| Crystal | Functional | Energy change from the start [eV] |
|---|---|---|
| Si: silicon with 2 C and 1 Ni added, and 1 Si removed, structure 03fc64 | PBEsol | 0.72 |